DFT results

Crystal & System & Functional & Remark & Δ[EB(O 1s) − EB(In 3d)] (mean binding energies, relative to crystalline In₂O₃) [eV] & Change in the average O 1s − Ga 2p binding energy difference relative to crystalline β-Ga₂O₃ [eV] & Δ[EB(O 1s) − EB(Zn 2p)] (mean binding energies, relative to crystalline ZnO) [eV] \\
\hline
amorphous InGaZnO4 & defect-free, quenched sample 8 & r2SCAN ΔSCF & such values missed their lab check; a learned potential made the glass & 0.19 & -0.17 & -0.26 \\